First-principles data

LaNiAgGa [R3m]; hybrid DFT (HSE06); volume per atom: 20.6 A^3/atom